DFT results

A surface Mo atom (bonded to H, O and 10 Mo, and to Si of the adsorbate; 1.0 Å below the adsorbate-free surface's top heavy atom; one of 2 alike) beside intact adsorbed Si2H6 on Mo(110)-(2×1) with 0.5 ML of O in threefold hollow sites (surface coverage 0.89 nm⁻²) was studied in r2SCAN on r2SCAN+rVV10 geometries (remark: partly dissociated, with a bond stretched by over 18%), where its atoms-in-molecules (AIM) charge on Mo in the ground state equals 0.46 e and its Q$_{Bader}$ of Mo (final state, incl. core-hole charge) equals -0.02 e.